Calculated properties

r2SCAN run on Ga2 Si2 Y5 in Cmce finished: ρλ figure of merit along the worst transport axis = 34.6 ×10⁻¹⁶ Ω m²
HSE06 run on Ag1 Br6 Fr2 Pm1 in Fm3̄m (remark: 4f levels left out) finished: computed direct gap Eg^dir = 4.85 eV, computed band gap with SOC = 4.43 eV, computed Eg^dir (with SOC) = 4.73 eV
r2SCAN+U run on F12 Rb2 Sr1 V3 in C2/m finished: E_f = -3.35 eV per atom
r2SCAN + spin-orbit coupling run on Cl1 Cs2 F6 Ta1 in C2/m finished: spin splitting of the valence band = 0.00 meV, valence-band spin-splitting constant = 0.00 eV Å, ΔSO (conduction band) = 0.48 eV, spin-orbit-induced spin splitting in the conduction band = 0.00 meV, conduction-band spin-splitting constant α = 0.00 eV Å
r2SCAN+rVV10 run on C₁₁H₁₀F₃IN₂O₃S in P1̄ finished: principal component of the electric field gradient at the sulfur site = 3.33 ×10²¹ V/m², asymmetry parameter η of the S EFG tensor = 0.01, magnitude of e²qQ/h at the S site = 5.59 MHz, highest-frequency S NQR line = 2.79 MHz, principal component of the electric field gradient at the iodine site = 181 ×10²¹ V/m², asymmetry parameter η of the I EFG tensor = 0.05
r2SCAN run on Al1 Pd1 Ru1 Zr1 in F4̄3m (remark: elastically unstable) finished: elastic constant C11 = 160 GPa, elastic constant C12 = 196 GPa, elastic constant C44 = 75.3 GPa
r2SCAN run on YRhPdSi2 in I-4m2 finished: magnitude of e²qQ/h at the Pd site = 25.4 MHz, highest-frequency Pd NQR line = 7.61 MHz, principal component of the electric field gradient at the silicon site = -0.84 ×10²¹ V/m², asymmetry parameter η of the Si EFG tensor = 0.46
r2SCAN run on Cu1 In1 Sm1 in P6̄2m finished: intraband plasma frequency = 3.43 eV, vF,rms = 4.50 ×10⁵ m/s, resistivity–mean free path product (ρλ) = 19.5 ×10⁻¹⁶ Ω m², lowest Drude plasma frequency = 2.50 eV, maximum Drude plasma frequency = 4.77 eV, figure of merit ρλ along the optimal transport axis = 10.3 ×10⁻¹⁶ Ω m²
r2SCAN run on Ga1 Nb14 Ta1 in P4/mmm finished: computed band gap with SOC = 0.00 eV
r2SCAN+rVV10 run on Cs2 O3 Rb1 Tl1 in C2/m finished: Bader partial charge averaged over Cs sites = 0.81 e, Bader partial charge averaged over Rb sites = 0.82 e, Bader partial charge averaged over Tl sites = 1.26 e, Bader partial charge averaged over O sites = -1.23 e
r2SCAN run on HfNiPd in I4mm finished: PDOS(EF) of hafnium 5d orbitals per eV per atom of Hf = 0.83, PDOS(EF) of nickel 3d orbitals per eV per atom of Ni = 0.49, PDOS(EF) of palladium 4d orbitals per eV per atom of Pd = 0.19
r2SCAN run on Cu2 S12 V7 in P1̄ finished: computed energy gap = 0.00 eV
r2SCAN run on Hf2 Ru1 Si2 in Immm finished: intraband plasma frequency = 3.58 eV, vF,rms = 4.24 ×10⁵ m/s, resistivity–mean free path product (ρλ) = 17.0 ×10⁻¹⁶ Ω m², lowest Drude plasma frequency = 2.71 eV, maximum Drude plasma frequency = 4.24 eV, figure of merit ρλ along the optimal transport axis = 12.1 ×10⁻¹⁶ Ω m²
r2SCAN run on ordered AuIn₀.₅Al₀.₅ in R3̄m finished: electron occupation of the 3p subshell per aluminum atom = 2.1, occupied Al 3p band center relative to the Fermi level = -4.31 eV
r2SCAN run on As1 Bi1 Mg1 O5 in P1̄ finished: ratio of bulk modulus to shear modulus = 1.77, compressional wave velocity = 4.50 km s⁻¹, vt = 2.56 km s⁻¹, mean sound velocity vm = 2.84 km s⁻¹, θ_Debye = 358 K, lower limit of lattice thermal conductivity = 0.96 W/mK
r2SCAN run on Ge7 H8 N2 O15 in C2/c finished: nearest-neighbour N–H distance = 1.03 Å, nearest-neighbour Ge–O distance = 1.72 Å